DFT (r2SCAN) predicts that B2 FeCo has a ΔH_f of -0.23 eV per atom.